{"formula": "LiTaPtHg", "sg": "F-43m", "xc": "r2SCAN", "hole eff. mass (directional harmonic avg.) [m0]": 0.424}
{"formula": "Sr₂Ca₂Mg₂P₂BiSb", "sg": "Cm", "xc": "LDA", "hole eff. mass (directional harmonic avg.) [m0]": 0.362, "mixing energy relative to SrCaMgPSb and SrCaMgPBi in the Cmc21 structure [meV atom⁻¹]": 0.847}
{"formula": "Al₃B₂As₅", "sg": "Imm2", "xc": "PBEsol", "hole eff. mass (directional harmonic avg.) [m0]": 0.211, "GH [GPa]": 56.08, "VRH Young's modulus [GPa]": 139.3, "Voigt-Reuss-Hill Poisson ratio ν_VRH": 0.242, "estimated Vickers hardness (empirical correlation) [GPa]": 8.469}
{"formula": "ScMoN₃", "sg": "Pmc2₁", "xc": "LDA", "hole eff. mass (directional harmonic avg.) [m0]": 1.124}
{"formula": "CaMg₂S₃", "sg": "P-3m1", "xc": "PBEsol", "hole eff. mass (directional harmonic avg.) [m0]": 0.502, "GH [GPa]": 47.12, "VRH Young's modulus [GPa]": 116.2, "C11 [GPa]": 132.1, "C12 [GPa]": 41.47}
{"formula": "Bi₃SbSe₆", "sg": "R3m", "xc": "r2SCAN+D3(BJ)", "hole eff. mass (directional harmonic avg.) [m0]": 0.283}
{"formula": "Sr₂Hf₃O₈", "sg": "C2/m", "xc": "v2-sregTM", "hole eff. mass (directional harmonic avg.) [m0]": 2.453}
{"formula": "NaSrP", "sg": "P4/nmm", "xc": "PBEsol", "hole eff. mass (directional harmonic avg.) [m0]": 0.174, "GH [GPa]": 11.13, "VRH Young's modulus [GPa]": 29.25, "C11 [GPa]": 62.46, "C12 [GPa]": 1.69}
{"formula": "Sr₄GeS₅", "sg": "I4", "xc": "optB88-vdW", "remark": "doubtful", "hole eff. mass (directional harmonic avg.) [m0]": 1.459}
{"formula": "Bi₄SSe₃Te₂", "sg": "R3m", "xc": "r2SCAN+D3(BJ)", "hole eff. mass (directional harmonic avg.) [m0]": 0.480}
{"formula": "Na₂LiAc₃Sb₃H₃", "sg": "R32", "xc": "AK13", "hole eff. mass (directional harmonic avg.) [m0]": 0.657}
{"formula": "In₅P₄As", "sg": "R3m", "xc": "TASK", "hole eff. mass (directional harmonic avg.) [m0]": 0.211}
{"formula": "Ba₃BeN₂O", "sg": "P4/mmm", "xc": "MS1", "remark": "doubtful", "hole eff. mass (directional harmonic avg.) [m0]": 0.908}
{"formula": "KYTe₂", "sg": "P-3m1", "xc": "SG4", "hole eff. mass (directional harmonic avg.) [m0]": 0.308, "GH [GPa]": 16.89, "VRH Young's modulus [GPa]": 42.51, "C11 [GPa]": 52.40, "C12 [GPa]": 20.03}
{"formula": "HgSiSbH", "sg": "P3m1", "xc": "rev-vdW-DF2", "remark": "doubtful", "hole eff. mass (directional harmonic avg.) [m0]": 0.223}
{"formula": "Ag₂CaSiSSe₃", "sg": "Cm", "xc": "r2SCAN", "remark": "doubtful", "hole eff. mass (directional harmonic avg.) [m0]": 0.627}